B3LYP run on CoSc2 (I4/mcm, No. 140) finished: m_spin(Sc) = 0.00 μ_B, m_spin(Co) = 1.30 μ_B
r2SCAN+D3 run on C14 ScFe2 (P63/mmc) finished: m_spin(Sc) = 0.72 μ_B, m_spin(Fe) = 2.44 μ_B
HSEsol run on C15 Ni2Sc finished: m_spin(Sc) = 0.20 μ_B, m_spin(Ni) = 0.20 μ_B